crystal	symmetry	case	functional	remark	result	experiment
monoclinic AlNbO4 (100)	C2/m	5.8 Å thick layer	HSE06@PBE	-	VBM depth below vacuum 8.8 eV	-
sphalerite-type CdTe (110)	-	7.0 Å thick layer	PBE0@PBE	-	calculated band gap 2.8 eV	bulk CdTe (β, F-43m): band gap = 1.44 eV (300 K)
Ti2SiGe (010)	C2/m	7.3 Å thick layer	r2SCAN+SOC	-	workfunction 4.0 eV	-
MoP	P-6m2	-	DFT-PBE	-	density of states within about 0.2 eV of the Fermi energy 0.378 states/eV per atom; ⟨v_F⟩ 6.338 10⁵ m/s	-
Ir3Rh	I4/mmm	(100) surface, 3.8 Å film	DFT (LDA)	doubtful: it includes the strain energy of another functional's geometry	specific surface energy 3.3 J m⁻²	-
AlFe2Si (110)	Fm-3m	5.9 Å thick layer	DFT-PBE	doubtful: it includes the strain energy of another functional's geometry	specific surface energy 2.2 J m⁻²	-
MoGeSi	I4mm	(110) surface, 11.5 Å film	DFT-r2SCAN	doubtful: it includes the strain energy of another functional's geometry	specific surface energy 2.1 J m⁻²	-
Sc4InN5	Immm	-	DFT-PBEsol	without LO-TO splitting	highest optical phonon frequency at Γ 624 cm-1	-
Zn2SSe	P3m1	neutral S vacancy (site 1 of 2), 32-atom cell	DFT-PBE	-	mean outward displacement of first-shell atoms from the defect site -0.074 Å; largest host-atom relaxation distance 0.771 Å	-
HfZrO4 (100)	Pmmn	3.5 Å thick layer	DFT (LDA)	-	electron affinity χ 2.8 eV	-
Hf2ZrSe3Te3	P3m1	-	DFT (LDA)	-	density of states within about 0.4 eV of the Fermi energy 0.240 states/eV per atom	-
alpha-quartz SiO2	P3221	(0001) surface, 5.5 Å film	PBEsol+D3(BJ)	-	calculated band gap 3.7 eV	bulk SiO2 (quartz, P3121): band gap = 9.0 eV (approximate)